| formula | system | functional | remark | result |
|---|---|---|---|---|
| adsorbed CH3CO on Mo(110) | - | rev-vdW-DF2 | this method missed its lab check | formation energy relative to CH4(g), H2O(g) and H2(g) 0.56 eV |
| cyclo[C(C)CCCCHCH]* on Ru(10-15) | - | rev-vdW-DF2 | this method missed its lab check | formation energy (reference species: CH4(g), H2(g)) 7.83 eV |
| F interstitial in low-density amorphous InGaZnO4 (5.53 g/cm³) | site occupied as fluoride at defect charge -1, F sitting 1.97 and 2.38 Å from two Zn cations and 2.29 Å from one In, electron chemical potential at the CBM, ½F2 reference state | HSE06 (relaxed in HSE06) | a learned potential made the glass; not checked against measurements; one site in one model; the glass itself moved as HSE06 relaxed it | formation energy in charge state -1 -3.02 eV |
| NCCN adsorbed on Rh(211) | - | r²SCAN+rVV10//rev-vdW-DF2 | the same calculation in rev-vdW-DF2 missed its lab check; the slab's lower magnetic state isn't used | formation energy relative to NH3(g), CH4(g) and H2(g) 4.56 eV |